Ge2 Mn1 Ni4 Si4 (space group C2, no. 5) | DFT (LDA) (remark: doubtful: it includes the strain energy of another functional's geometry) | formation energy per atom: -0.19 eV per atom
RhAsTe (space group P213) | AM05 (remark: doubtful: it includes the strain energy of another functional's geometry) | formation energy per atom: -0.49 eV per atom
Ge1 La1 Ru1 (space group P4/nmm, no. 129) | OFR2 (remark: doubtful: it includes the strain energy of another functional's geometry) | formation energy per atom: -0.71 eV per atom
Ag1 Ca2 (space group I4/mmm, no. 139) | MACE-MPA-0 (machine-learned potential) | formation energy per atom: -0.23 eV per atom